Simulation summary

- C15 Cr2Nb (space group Fd-3m), vanadium substitutional on Cr, substitution level 1/16: LDA (remark: doubtful: it includes the strain energy of another functional's geometry) substitution energy -0.22 eV
- Mg3Rh3In (space group R-3m), Ir substituting for Rh, 1 in 12: TM (remark: doubtful: it includes the strain energy of another functional's geometry) substitution energy 0.48 eV
- CaCu4In (space group F-43m), Zr substituting for Ca, 1 in 4: rVV10 (remark: doubtful: it includes the strain energy of another functional's geometry) substitution energy 0.14 eV
- Ga4ZnAu3La2 (space group P-4m2), In_{Ga} center (site 1 of 3), substitution level 1/16: r²SCAN+SOC (remark: doubtful: it includes the strain energy of another functional's geometry) substitution energy 0.27 eV
- CuBaSi2P3 (space group P2_1/m), Pb_{Si} center, substitution level 1/8: PET-OMAD-S (machine-learned potential) substitution energy 1.72 eV
- Cu2HfSe3 (space group P-1), I substituting for Se (next to 3 Cu and 3 Hf), 1 in 12: optB88-vdW (remark: doubtful: it includes the strain energy of another functional's geometry) substitution energy 1.35 eV
- rhombohedral AlBiO3, Ta_{Al} center, substitution level 1/8: r2SCAN substitution energy 2.61 eV
- CaPt3B (space group P4mm), O substituting for B, 1 in 8: r2SCAN (remark: doubtful) substitution energy 1.02 eV
- SnZrNb2S8 (space group P3m1), Al substituting for Sn, 1 in 4: rVV10 substitution energy -1.28 eV
- Zr2Hf3C3N2 (space group Cm), S_{C} center (site 1 of 3), substitution level 1/9: SCAN+rVV10 (remark: doubtful: it includes the strain energy of another functional's geometry) substitution energy 0.12 eV
- CoRu10Mo (space group R-3), Pd_{Co} center, substitution level 1/4: PET-OMat-S (machine-learned potential) substitution energy 0.05 eV
- vacancy-ordered double perovskite SnRb2Cl6 (space group Fm-3m), Sr_{Rb} center, substitution level 1/8: MACE-MPA-0 (machine-learned potential) substitution energy -1.93 eV